Simulation summary

Q: What does ωB97X-D3(BJ) give for gaseous BHCl2⁺ (doublet, cation of: dichloroborane)?
A: The B-H distance is 1.305 Å, the B-Cl distance (center to ligand) is 1.668 Å, the Cl-B-Cl angle is 147 degrees, the smallest Cl-B-H angle is 105 degrees and the largest Cl-B-H angle is 108 degrees.

Q: What does ωB97X-D3(BJ) give for gaseous BHEt2⁺ (doublet, cation of: diethylborane)?
A: The B-H distance (center to ligand) is 1.184 Å, the shortest B-C distance (center to ligand) is 1.571 Å, the longest B-C distance (center to ligand) is 1.658 Å, the C-B-C angle is 110 degrees, the smallest C-B-H angle is 122 degrees and the largest C-B-H angle is 129 degrees.

Q: What does PBE0-D3(BJ) give for gaseous BH3?
A: The B-H distance is 1.19 Å.

Q: What does ωB97X-D3(BJ) give for gaseous BH2(SiH3)⁻ (doublet, anion of: (silyl)borane)?
A: The B-H distance (center to ligand) is 1.212 Å, the B-Si distance is 1.964 Å, the H-B-H angle is 119 degrees, the smallest H-B-Si angle is 120 degrees and the largest H-B-Si angle is 121 degrees.

Task: estimate the ωB97X-D3(BJ) result for gaseous BH(NH2) (name: amidohydridoboron).
Answer: B-H distance (center to ligand) 1.197 Å, B-N distance 1.380 Å and H-B-N angle 125 degrees

Task: estimate the PBE0-D3(BJ) result for gaseous BH2(NHMe).
Answer: B-H distance (centre to ligand) 1.196 Å, B-N distance (centre to ligand) 1.383 Å, intrinsic atomic orbital charge on the central B -0.02 e and Bader charge on the central B 1.98 e

Task: estimate the ωB97X-D3(BJ) result for the ligand redistribution BCl3(g) + Si2H6(g) → BHCl2(g) + SiH3SiH2Cl(g).
Answer: B-H distance (new bond in the first product) 1.19 Å, B-H Mayer bond order (new bond in the first product) 0.98, Hirshfeld charge on the B in the first product 0.16 e, Si-Cl distance (new bond in the second product) 2.06 Å, Si-Cl Mayer bond order (new bond in the second product) 1.11 and Hirshfeld charge on the Si at the reaction site in the second product 0.25 e

Task: estimate the ωB97X-D3(BJ) result for gaseous BH(OtBu)⁺ (singlet, cation of: (tert-butoxo)hydridoboron).
Answer: B-H distance (center to ligand) 1.175 Å, B-O distance 1.209 Å and H-B-O angle 180 degrees

Q: What does ωB97X-D3(BJ) give for gaseous BH3(NMe3) (name: trihydrido(trimethylamine)boron)?
A: The B-H distance (center to ligand) is 1.218 Å, the B-N distance is 1.644 Å, the H-B-H angle is 113 degrees and the H-B-N angle is 106 degrees.

Task: estimate the ωB97X-D3(BJ) result for the association complex formed by SiH3N(CH3)2 and BCl3 in the gas phase before they exchange ligands to yield SiH2ClN(CH3)2 and BHCl2 (singlet state).
Answer: B-H distance (bond that the reaction forms) 3.06 Å and B-H Mayer bond order (bond that the reaction forms) 0.00

Task: estimate the ωB97X-D3(BJ) result for gaseous BHEt⁻ (singlet, anion of: ethylhydridoboron) (remark: a ground state's spin is unsure).
Answer: B-H distance (center to ligand) 1.240 Å, B-C distance (center to ligand) 1.599 Å and C-B-H angle 106 degrees

Q: What does ωB97X-D3(BJ) give for gaseous BH3(PMe3) (name: trihydrido(trimethylphosphine)boron)?
A: The B-H distance (center to ligand) is 1.218 Å, the B-P distance is 1.898 Å, the H-B-H angle is 113 degrees and the H-B-P angle is 105 degrees.